{"compound": "reduced-density amorphous InGaZnO4 (ρ = 5.53 g cm⁻³)", "system": "In atom (neighbours O at 2.08, 2.13 and 2.26 Å; H at 1.69 Å; nearest metal Ga at 3.37 Å; 1.69 Å from the defect) at an O vacancy with one H 2.7 Å away (charge -1; as H on metal; the missing O was bonded to 2 In and 1 Zn; the metals nearest to the vacant site are Zn at 1.7 Å, In at 1.7 Å, In at 2.3 Å, Zn at 3.2 Å and In at 3.3 Å)", "method": "HSE06 ΔSCF on r²SCAN geometries", "remark": "not checked against measurements; a learned potential made the glass; metals trap two of the electrons, and in HSE06 such forms are almost never as stable as charge +1; without the cell's charged background, about 0.2 eV higher per unit of positive charge", "In 3d core-level shift (CLS) from the mean In binding energy in the pristine film [eV]": -0.08}